DFT results

| crystal | symmetry | theory | result |
|---|---|---|---|
| 3R-NbS2 | - | r²SCAN+D4 | largest atom-resolved magnetic moment 0.44 μ_B; magnetisation μ0M 0.00 T; min(E_non-FM) − EFM -8 meV per magnetic atom |
| BiNi2InO6 | R3, rhombohedral | r2SCAN | largest atom-resolved magnetic moment 1.59 μ_B; magnetisation μ0M 0.00 T; absolute value of the spin polarization at EF 17 %; min(E_non-FM) − EFM -69 meV per magnetic atom |